First-principles data

According to RPBE, the coincidence interface of Ru(0001) with TiN(001) (matched at 16:11 surface cells, rotated by 4.3°, TiN strained by 3.1% and -0.2%) (remark: not checked against measurements; an idealized interface; its electronic or magnetic state is unsure) has a work of cleaving inside the Ru, leaving its interfacial layer attached of 4.26 J/m2. At the transition-state theory on rev-vdW-DF2//r2SCAN+rVV10 level, the reaction O-H* + MoCl5 → O-MoCl4* + HCl at a full inhibitor layer of aniline (bound by aniline + OH* → C6H6N* + H2O; 4.2 per nm²) on amorphous HfO$_2$ with 6.7 OH per 100 Å² of surface (1.19 nm² cell, gas at 10 Pa) (remark: not checked against measurements; one patch of a glass that a learned potential made; the adsorbed precursor is ionized, so this holds only at about one per cell; with estimated vibrations) shows a log₁₀ of the net reaction rate per surface site (s⁻¹) at 250 °C, side reactions ignored of -22.6, a log₁₀ of the net reaction rate per surface site (s⁻¹) at 400 °C, side reactions ignored of -18.0 and a log₁₀ of the net reaction rate per surface site (s⁻¹) at 550 °C, side reactions ignored of -15.1. At the DD-RSH-CAM level, interstitial H in AlSb [F-43m] shows a d$_{NN}$(H–Al) at q = +1 of 1.78 Å and a d$_{NN}$(H–Al) at q = -1 of 1.80 Å. According to r2SCAN meta-GGA, Sn$_{B}$ in cubic boron arsenide has a d$_{NN}$(Sn–As) at q = +1 of 2.40 Å and a Sn displacement from the ideal lattice site, charge state +1 of 0.05 Å. According to HSE06 hybrid DFT, F on O's site in amorphous In-Ga-Zn oxide (In:Ga:Zn = 5:1:3) (at an O site originally bonded to Ga at 1.85 Å, Zn at 1.94 Å, Zn at 1.95 Å, Fermi level at the conduction band minimum, against ½F2 and ½O2) (remark: a learned potential made the glass; not checked against measurements; one site in one model) has a formation energy in charge state +1 of -0.54 eV and a formation energy in charge state -1 of 0.69 eV. At the RPBE on rev-vdW-DF2 geometries level, single Fe atom on suspended single-layer 1H-NbS$_2$ with one V_S in the top face (remark: the same calculation in r2SCAN+rVV10 missed its lab check) shows an E$_{sheet}$ + E$_{free}$ atom − E$_{sheet}$+atom at the most stable site of 3.60 eV, a transition-state energy for penetration relative to the free atom of -1.58 eV, an energy of the lowest-energy site referenced to the adatom on the pristine sheet of 0.33 eV and an energy relative to an adatom on the pristine sheet at the transition state for passing through of 2.34 eV. At the r2SCAN meta-GGA level, a Ga atom (neighbours O at 1.81, 1.84 and 1.85 Å; H at 1.66 Å; nearest metal Zn at 2.98 Å; 1.66 Å from the defect) at an O vacancy holding one H (charge +1; as H on metal; the missing O was bonded to 1 Ga and 2 Zn; nearest metals Ga at 1.8 Å, Zn at 2.0 Å, Zn at 2.5 Å, Zn at 3.5 Å and Zn at 3.7 Å) in amorphous oxide with a metal composition of In:Ga:Zn = 1:1:2 (remark: not checked against measurements; a learned potential made the glass; without the cell's charged background, about 0.2 eV higher per unit of positive charge; with the core hole its sign may differ) shows a Ga 1s XPS binding energy shift (initial-state approximation) referenced to the mean of all Ga sites in the defect-free film of 0.60 eV and a Ga 1s binding energy shift in the initial-state approximation, relative to the same atom without the defect of 0.72 eV. According to ωB97X-D3(BJ), gaseous FeCl2(CO)4⁺ (doublet, cation of: tetracarbonyldichloroiron) has a Fe–Cl distance (center to ligand) of 2.172 Å, a Fe–C distance (center to ligand) of 1.942 Å, a smallest C–Fe–C bond angle of 87 degrees, a ∠(C–Fe–C)_max of 180 degrees, a C–Fe–Cl valence angle of 90 degrees and a Cl–Fe–Cl interatomic angle of 180 degrees. According to scalar-relativistic MP2, a pair of neutral Al and Hf atoms in vacuum (lowest electronic state found, head-on collision, by centre-of-mass energy) (remark: not checked against measurements) has an internuclear separation at closest approach for E = 300 eV of 0.773 Å, an internuclear separation at closest approach for E = 1000 eV of 0.546 Å and an internuclear separation at closest approach for E = 3000 eV of 0.3793 Å. According to RPBE//r2SCAN+rVV10, the reaction N(g) → N(surface) on clean NiAl(110) surface after uptake of 1.1 N atoms/nm² (0.92 nm² cell) (remark: r2SCAN+rVV10 missed its lab check) has a mean energy of reaction for building up this coverage from zero of -4.85 eV. At the scalar-relativistic r2SCAN level, a pair of neutral Cu and Lu atoms in vacuum (lowest electronic state found, positive if the Lu end is positive) shows an electric dipole moment at an internuclear distance of 1.4 Å of 4.26 D, an electric dipole moment at an internuclear distance of 1.5 Å of 4.33 D, an electric dipole moment at an internuclear distance of 1.6 Å of 2.42 D, an electric dipole moment at an internuclear distance of 1.8 Å of 2.52 D, an electric dipole moment at an internuclear distance of 2 Å of 0.49 D and an electric dipole moment at an internuclear distance of 2.2 Å of 0.67 D. At the r2SCAN meta-GGA level, fluorine trapped by the tantalum vacancy in tantalum disilicide [P6$_2$22, hexagonal] (F next to 2 Si) shows a shortest F-Si interatomic distance of 1.76 Å and a distance from F to the nearest ideal Ta lattice site (vacant) of 1.20 Å. At the HSE06-D3//r2SCAN+rVV10 level, CF$_2$ on an a-Al$_2$O$_3$ surface with an OH density of 7.2 nm⁻² (coverage 0.90 per nm², intact) (remark: not checked against measurements; one small patch, and a learned potential made the glass; the surface is metastable, as it has a lower form; at best metastable, as a reacted form is lower in r2SCAN+rVV10; a bond of the surface opens) shows a binding energy to the surface (negative if bound) of -1.26 eV. According to ωB97X-D3(BJ), gaseous Cu(dmap)Cl (dmap: 1-dimethylamino-2-propoxide) has a permanent dipole moment of 6.27 D. According to r2SCAN+rVV10, bis(ethylcyclopentadienyl)ruthenium adsorbed on a full inhibitor layer of bis(dimethylamino)dimethylsilane (bound by SiMe2(NMe2)2 → SiC6H17N2* + ½ H2; 1.9 per nm²), less one molecule per cell, on clean ruthenium (0001) surface (1.57 nm² cell) has a closest H···Ru contact, H of the molecule to Ru of the surface of 2.92 Å, a vertical distance of the precursor's Ru above the undisturbed layer's highest heavy atom of 0.3 Å and a total Bader charge of the adsorbed molecule of -0.09 e. According to HSE06 (partly with r2SCAN force constants) + T-matrix and Boltzmann transport, Ge$_{Si}$ in silicon (neutral, 1e20 defects/cm³) (remark: the same calculation in r2SCAN missed its lab check) has a κ$_{ph}$ at 300 K for a 20 nm phonon-boundary scattering length of 14.7 W m-1 K-1, a κ$_{ph}$ at 300 K for a 100 nm phonon-boundary scattering length of 30.8 W m-1 K-1 and a κ$_{ph}$ at 300 K for a 1000 nm phonon-boundary scattering length of 53.3 W m-1 K-1.